Calculated properties

| Compound | System | Theory | Remark | ⁶⁷Zn quadrupolar coupling constant C_Q [MHz] | Asymmetry parameter η of the electric field gradient tensor |
|---|---|---|---|---|---|
| a-In-Zn-O (cation ratio In:Zn = 1:5) | Zn atom (bonded to 4 O; 2.38 Å from the defect) at interstitial H (charge +1; as a hydroxyl; nearest metals Zn at 2.3 Å, Zn at 2.4 Å, Zn at 2.5 Å, Zn at 2.5 Å and Zn at 2.8 Å) | DFT (r2SCAN) | such values missed their lab check; a learned potential made the glass | 21.2 | 0.28 |